## organosilicate glass (SiCOH) with two methyl groups to three Si (modelled as Si27C18O45H54), one Xe atom, at one cell's lowest site, centred 2.63 Å from the nearest atom of the undisturbed glass, closest contact Xe to H 2.97 Å
r2SCAN on r2SCAN+rVV10 geometries results
remark: not checked against measurements; the glass is a bond-switching model
incorporation energy relative to the isolated gas species (negative if bound): 0.25 eV